At the PBE+D4 level, a 2D slab of Ga₂TeSe (P3m1) (4 layers) shows a conduction band minimum below the vacuum level of 4.06 eV.
At the optB86b-vdW level, a 2D slab of WMoS₃Se (Pm) (3 layers) (remark: doubtful) shows a conduction band minimum below the vacuum level of 5.21 eV.
At the optB88-vdW level, a 2D slab of antimony sulfide (R3̄m) (1 layer) shows a conduction band minimum below the vacuum level of 5.27 eV.
According to PW91, the wurtzite gallium(III) arsenide(112̄0) surface (6.0 Å film) has a conduction band minimum below the vacuum level of 4.44 eV. Experimentally, GaAs (F-43m) has an electron affinity of 4.07 eV (300 K).